Computed values

formula; case; theory; remark; result
interstitial O near the orthorhombic HfO2(100)/amorphous SiO2 interface; 5.6 Å into the orthorhombic HfO2 from interface 2, bonded to 3 Hf + 1 O at charge 0, bonded to 3 Hf at charge -2; TASK; "one site in one model; a metastable level in HSE06; the same calculation in HSE06 missed its lab check"; "defect charge transition energy (0/-1) above the valence band edge of orthorhombic HfO2 2.05 eV; defect charge transition energy (-1/-2) above the valence band edge of orthorhombic HfO2 1.18 eV"
O-vacancy defect near the HfO2(100) (orthorhombic)/Al2O3 (amorphous) interface; 5.9 Å into the orthorhombic HfO2 from interface 1, at a site bonded to 3 Hf; r2SCAN; "one site in one model; the defect moves or rebonds away from this site; the same calculation in HSE06 missed its lab check"; defect charge transition energy (+2/0) above the valence band edge of orthorhombic HfO2 3.92 eV